First-principles data

formation of 2 H* from H2* on Rh(211) carrying 2.2 EtCp groups/nm², 1.78 nm² surface supercell by r2SCAN+rVV10//rev-vdW-DF2 (remark: not checked against measurements; it may split as it lands; the search may have missed a lower arrangement of the layer; the slab's lower magnetic state isn't used) -> ΔE_rxn (species adsorbed separately) -1.08 eV
adatom of molybdenum on the C11b MoSi2(103) surface with a top layer of both molybdenum and silicon, bulk-terminated surface by RPBE (remark: the same calculation in r2SCAN missed its lab check on pure metals' adatoms; its lowest form is Mo on Si's site plus Si adatom; this ideal face wouldn't be stable in equilibrium) -> Em (∥ [010]) 0.44 eV, saddle-point energy for migration along [010] relative to the path's lowest metastable state 0.28 eV
the reaction SiH2Cl2* → SiHCl2* + H* on Si-terminated PtSi(011) (axes b < a < c) precovered with 3.8 CH3 per nm², 1.58 nm² cell by rev-vdW-DF2 (remark: this method missed its lab check on clean surfaces' barriers) -> ETS − EIS, with the adsorbed reactant as initial state 0.26 eV, reverse barrier height, Eb,rev, from products at infinite separation on the surface 1.54 eV, transition-state energy relative to the gas-phase reactant -0.16 eV, TS energy shift, covered minus clean surface, gas-referenced -0.13 eV
rutile germanium dioxide, N substitutional on O (NO), overall spin moment 1 μB when the defect charge is +2, 0 μB when it is +1, metastable arrangement when it is +2 by HISS (remark: one charge is never the lowest (negative U); such values missed their lab check) -> relaxation energy in charge state +2, from the equilibrium geometry of charge state +1 1.95 eV, mean number of phonons emitted (Huang–Rhys factor) on relaxing in charge state +2 from the charge +1 geometry 50, ħω_eff, charge state q = +2, along the +2/+1 configuration coordinate 35 meV, relaxation energy in charge state +1, from the equilibrium geometry of charge state +2 2.28 eV, mean number of phonons emitted (Huang–Rhys factor) on relaxing in charge state +1 from the charge +2 geometry 41, ħω_eff, charge state q = +1, along the +2/+1 configuration coordinate 52 meV